Computed values

Calculations on Mg2CaP2 (P-3m1) with r2SCAN yield an elastic Debye temperature of 527.3 K.